At the r2SCAN level, In-site Ge (site 1 of 6) in In₃N₂As (P3m1) (1 in 18) shows a ΔE_sub of -0.19 eV.